According to transition-state theory on ωB97M-V//r²SCAN+rVV10, the reaction [C5H7O2]* + Mo(NtBu)2(NMe2)2 → NMe2* + [C5H7O2]Mo(NtBu)2(NMe2) (Mo(NtBu)2(NMe2)2 = bis(tert-butylimido)bis(dimethylamido)molybdenum) at a full inhibitor layer of acetylacetone (enol) (bound by Hacac + OH* → C5H7O2* + H2O; 3.6 per nm²) on amorphous Al2O3 with 7.2 OH/nm² (1.11 nm² supercell, gas pressure 10 Pa) (remark: not checked against measurements; a lower path may exist; crowded by its periodic images; from a constrained structure, not a true saddle; one patch of a glass that a learned potential made; the slab has a lower form; with estimated vibrations) has a log10 of the rate constant from the adsorbed state in s⁻¹ at 250 °C of -46.2.
According to LDA on PBEsol geometries, Si lattice sites left vacant at random in orthorhombic zirconium disilicide [Cmcm] (11.8 defects per 100 lattice sites, i.e. 18% of the Si sublattice) has an electronic density of states at the Fermi energy, N(EF) of 0.44 states/(eV atom).
At the ωB97M-V//ωB97X-D3(BJ) level, the splitting of the free RuBr⁺ molecular ion into a singly charged ruthenium cation and a neutral bromine atom (remark: not checked against measurements; includes a large, rough spin-orbit shift; an atom's spin-orbit lowering may be too small) shows a ΔE_diss(0 K) of 2.04 eV.
According to PBEsol on HSE06 geometries, the complex formed by a substitutional nitrogen impurity at the oxygen site and a zinc vacancy defect in zinc monoxide (charge -2, spin 1/2, about Cs symmetry, nucleus: Zn with 1 N at 1.91 Å and 3 O at 1.96 to 2.03 Å, 1.91 Å from the atom with the most spin) has a ⁶⁷Zn quadrupolar coupling constant CQ of -20.9 MHz and a Voronoi spin population of the atom of 0.025 electrons.
At the transition-state theory on HSE06-D3(BJ)//r²SCAN+rVV10 level, the reaction MoOCl4 → MoOCl3* + Cl* (opening one of the surface's Si-O bonds) on a-SiO2 surface terminated by 4.1 Si-CH3 nm⁻² (1.45 nm² supercell, gas pressure 10 Pa) (remark: r2SCAN+rVV10 missed its lab check on sticking probabilities; a higher saddle may lie on the way; may include the release of crowding strain; one patch of a glass that a learned potential made; the slab may have a lower form; with estimated vibrations) shows a log10 of the rate constant from the adsorbed state in s⁻¹ at 250 °C of -1.9.
At the PBEsol ΔSCF on HSE06 geometries level, a Si atom (bonded to 3 O at 1.62 to 1.64 Å and 1 C at 1.80 Å; bonded to the added C; 2.7 Å into the amorphous SiO2 from the interface) at interstitial C (charge -1; spin moment 1 μB; 4.5 Å into the amorphous SiO2 from the interface) in a stack of SiO2/4H-SiC(11-20) (remark: atoms' shifts narrowly missed their lab check; one small model of the interface; the mean of any spin-split line; the frozen core made Si's shifts 12% too large in test molecules) shows a Si 2p binding energy shift with respect to the same atom without the defect of -1.66 eV.
According to r²SCAN+rVV10, the reaction AsH2* → AsH* + H* (decomposition of an adsorbed fragment; the group's H moves to a surface As atom that is three or more bonds from its site, and its As atom bonds to a surface Ga atom that is two bonds from its site) at a threefold atom at the trench's edge and the dimer atom that it bears (Ga-AsH2 and As-H) on otherwise clean GaAs(001)-β2(2×4) (2.55 nm² cell) (remark: this method missed its lab check on barriers) has an activation energy of 1.34 eV and a reverse reaction barrier of 0.79 eV.
When V2N (P-31m) is measured, the formation enthalpy is -264.5 kJ/mol (298 K). According to RPBE on r²SCAN geometries, V2N [P-31m] has a formation energy of -0.85 eV/atom.